Relaxed structures from a DFT study of atomic N adsorbed on fluorinated hexagonal La2O3(0001), with 15.0 F per nm²

They can include metastable forms and reference structures, such as a clean host or a free molecule. Learned potentials proposed many of the starting structures, and made any amorphous part.

A slab (F18La36NO45, net moment 1 μB), relaxed in r2SCAN+rVV10 with the first 45 atoms held:
100
Lattice="11.7859 0 0 -5.893 10.2069 0 0 0 28" pbc="T T F"
O 1.963 1.134 5
O 5.891 1.134 5
O 9.82 1.134 5
O -0.001 4.536 5
O 3.927 4.536 5
O 7.856 4.536 5
O -1.966 7.938 5
O 1.963 7.938 5
O 5.891 7.938 5
La -0.001 2.267 5.603
La 3.928 2.267 5.603
La 7.856 2.267 5.603
La -1.965 5.67 5.603
La 1.963 5.67 5.603
La 5.892 5.67 5.603
La -3.93 9.072 5.603
La -0.001 9.072 5.603
La 3.928 9.072 5.603
O 3.926 0 7.106
O 7.855 0 7.106
O 11.784 0 7.106
O 1.962 3.402 7.106
O 5.891 3.402 7.106
O 9.82 3.402 7.106
O -0.002 6.805 7.106
O 3.926 6.805 7.106
O 7.855 6.805 7.106
La 1.96 1.131 8.585
La 5.888 1.131 8.585
La 9.817 1.131 8.585
La -0.005 4.533 8.585
La 3.924 4.533 8.585
La 7.853 4.533 8.585
La -1.969 7.936 8.585
La 1.96 7.936 8.585
La 5.888 7.936 8.585
O -0.004 2.265 9.241
O 3.924 2.265 9.241
O 7.853 2.265 9.241
O -1.968 5.668 9.241
O 1.96 5.668 9.241
O 5.889 5.668 9.241
O -3.933 9.07 9.241
O -0.004 9.07 9.241
O 3.924 9.07 9.241
O 1.963 1.122 10.985
O 7.906 4.499 11.029
O -1.996 7.897 10.974
O 5.898 8.004 10.977
O 9.725 1.032 11.134
O 5.833 1.241 11.111
O 0.017 4.549 11.126
O 2.032 7.921 11.123
O 3.938 4.522 11.165
La 3.808 2.259 11.675
La 7.824 2.263 11.683
La -1.945 5.72 11.716
La 5.984 5.772 11.668
La 3.974 9 11.722
La -3.891 9.063 11.73
La -0.009 2.208 11.76
La 1.945 5.674 11.755
La -0.068 9.063 11.758
O 9.658 3.389 12.919
O -0.144 7.188 13.222
O 1.664 2.975 13.281
O 4.582 6.744 13.287
O -3.89 6.994 13.309
F 6.251 4.025 13.386
O -2.119 9.959 13.416
O -5.423 10.071 13.427
O 1.148 9.835 13.59
N -1.396 2.834 13.885
F 4.264 2.47 14.098
O 2.125 5.671 14.173
F 3.757 9.302 14.233
F 7.914 2.075 14.33
F -1.697 5.373 14.319
La 2.156 1.079 14.775
La -1.977 7.739 14.787
La 5.9 8.071 14.786
La 4.154 4.854 14.898
La 1.709 7.915 14.888
La 0.46 4.321 14.964
La 5.898 0.936 15.132
La 8.029 4.416 15.144
La 9.871 1.105 15.614
F 6.185 5.844 15.672
F -3.833 9 15.66
F -0.265 8.933 15.926
F 0.232 2.112 15.972
F 6.07 3.236 15.979
F 2.497 3.567 16.011
F 0.17 6.398 16.045
F 3.778 7.044 15.959
F 7.909 0.018 16.301
F 3.893 0.853 16.307
F -3.048 6.274 16.31
F 5.339 9.679 16.45
F 9.099 3.038 16.697

A slab (F18La36NO45, net moment 1 μB), relaxed in r2SCAN+rVV10 with the first 45 atoms held:
100
Lattice="11.7859 0 0 -5.893 10.2069 0 0 0 28" pbc="T T F"
O 1.963 1.134 5
O 5.891 1.134 5
O 9.82 1.134 5
O -0.001 4.536 5
O 3.927 4.536 5
O 7.856 4.536 5
O -1.966 7.938 5
O 1.963 7.938 5
O 5.891 7.938 5
La -0.001 2.267 5.603
La 3.928 2.267 5.603
La 7.856 2.267 5.603
La -1.965 5.67 5.603
La 1.963 5.67 5.603
La 5.892 5.67 5.603
La -3.93 9.072 5.603
La -0.001 9.072 5.603
La 3.928 9.072 5.603
O 3.926 0 7.106
O 7.855 0 7.106
O 11.784 0 7.106
O 1.962 3.402 7.106
O 5.891 3.402 7.106
O 9.82 3.402 7.106
O -0.002 6.805 7.106
O 3.926 6.805 7.106
O 7.855 6.805 7.106
La 1.96 1.131 8.585
La 5.888 1.131 8.585
La 9.817 1.131 8.585
La -0.005 4.533 8.585
La 3.924 4.533 8.585
La 7.853 4.533 8.585
La -1.969 7.936 8.585
La 1.96 7.936 8.585
La 5.888 7.936 8.585
O -0.004 2.265 9.241
O 3.924 2.265 9.241
O 7.853 2.265 9.241
O -1.968 5.668 9.241
O 1.96 5.668 9.241
O 5.889 5.668 9.241
O -3.933 9.07 9.241
O -0.004 9.07 9.241
O 3.924 9.07 9.241
O 2.007 1.127 10.965
O -2.019 7.901 10.961
O 5.893 7.954 10.996
O 9.708 1.034 11.117
O 5.86 1.233 11.05
O 3.906 4.545 11.085
O 7.968 4.482 11.131
O 0.003 4.55 11.111
O 1.99 7.917 11.191
La 0 2.185 11.741
La 3.869 2.287 11.709
La 1.968 5.641 11.731
La -1.899 5.728 11.693
La 5.95 5.693 11.717
La 3.984 9.004 11.698
La -3.917 9.138 11.667
La -0.114 9.121 11.742
La 7.815 2.244 11.765
F 5.856 3.541 12.914
O -3.744 7.03 13.03
O 1.657 2.962 13.254
O 4.474 6.662 13.342
O -0.307 7.284 13.291
O -2.165 10.037 13.321
O -5.601 10.039 13.382
O 1.171 10.104 13.495
O -1.319 2.798 13.567
N 7.416 6.327 13.985
O 1.928 5.663 14.145
F 3.587 9.216 14.172
F 4.064 2.497 14.252
F -2.034 5.312 14.272
F 7.826 2.571 14.367
La 2.09 1.067 14.737
La 1.569 7.877 14.768
La 0.171 4.224 14.867
La -2.024 7.718 14.916
La 5.619 8.08 14.939
La 3.92 4.861 14.973
La 5.863 1.066 15.066
La 9.834 1.258 15.145
F -3.997 8.934 15.539
La 7.842 4.647 15.711
F -0.23 9.004 15.843
F 0.194 2.012 15.87
F -0.082 6.407 15.935
F 5.853 3.351 16.045
F 2.259 3.633 16.046
F 3.494 7.081 15.992
F 5.843 5.951 16.109
F 3.841 0.683 16.232
F 7.848 0.578 16.271
F 9.708 3.387 16.348
F 5.037 9.767 16.376
F -2.905 6.409 16.714

A slab (F18La36NO45, net moment 1 μB), relaxed in r2SCAN+rVV10 with the first 45 atoms held:
100
Lattice="11.7859 0 0 -5.893 10.2069 0 0 0 28" pbc="T T F"
O 1.963 1.134 5
O 5.891 1.134 5
O 9.82 1.134 5
O -0.001 4.536 5
O 3.927 4.536 5
O 7.856 4.536 5
O -1.966 7.938 5
O 1.963 7.938 5
O 5.891 7.938 5
La -0.001 2.267 5.603
La 3.928 2.267 5.603
La 7.856 2.267 5.603
La -1.965 5.67 5.603
La 1.963 5.67 5.603
La 5.892 5.67 5.603
La -3.93 9.072 5.603
La -0.001 9.072 5.603
La 3.928 9.072 5.603
O 3.926 0 7.106
O 7.855 0 7.106
O 11.784 0 7.106
O 1.962 3.402 7.106
O 5.891 3.402 7.106
O 9.82 3.402 7.106
O -0.002 6.805 7.106
O 3.926 6.805 7.106
O 7.855 6.805 7.106
La 1.96 1.131 8.585
La 5.888 1.131 8.585
La 9.817 1.131 8.585
La -0.005 4.533 8.585
La 3.924 4.533 8.585
La 7.853 4.533 8.585
La -1.969 7.936 8.585
La 1.96 7.936 8.585
La 5.888 7.936 8.585
O -0.004 2.265 9.241
O 3.924 2.265 9.241
O 7.853 2.265 9.241
O -1.968 5.668 9.241
O 1.96 5.668 9.241
O 5.889 5.668 9.241
O -3.933 9.07 9.241
O -0.004 9.07 9.241
O 3.924 9.07 9.241
O 1.993 1.113 10.977
O 5.828 1.219 10.997
O 0.017 4.56 11.003
O 5.886 8.026 10.994
O 9.713 1.066 11.147
O 4.016 4.53 11.14
O 7.894 4.478 11.139
O -2.021 7.875 11.072
O 2.005 7.939 11.13
La 0.016 2.248 11.732
La 3.829 2.252 11.651
La -1.927 5.608 11.676
La 5.961 5.807 11.695
La 3.932 9.013 11.718
La -3.911 9.102 11.747
La -0.046 9.116 11.745
La 7.809 2.177 11.754
La 2.003 5.612 11.756
O -0.002 6.635 12.827
O 1.791 3.2 13.114
O 7.108 0.258 13.287
O 4.589 6.763 13.335
O -1.308 3.179 13.437
O -2.233 10.101 13.357
O 0.185 0.207 13.471
O -4.062 7.42 13.601
F 6.273 4.413 13.654
N -0.075 7.555 13.784
F 4.393 2.62 14.058
F 3.574 9.204 14.172
F 7.933 2.576 14.33
F -1.96 5.724 14.305
O 2.103 5.896 14.268
La 2.166 1.385 14.726
La 0.245 4.556 14.832
La 10.011 1.358 14.945
La 4.11 4.982 14.927
La 5.8 8.242 14.851
La -2.203 8.183 14.959
La 6.052 1.14 15.115
La 7.938 4.761 15.443
La 1.8 7.931 15.403
F 0.227 2.299 15.769
F -4.063 9.394 15.772
F 2.427 3.615 15.883
F 6.066 6.064 15.926
F -0.185 9.108 15.997
F 8.055 0.312 16.102
F 3.942 0.815 16.133
F 6.112 3.35 16.172
F 9.701 3.488 16.231
F 3.804 7.079 16.199
F 5.038 9.931 16.307
F 0.444 6.296 16.461
F -3.104 6.668 16.53
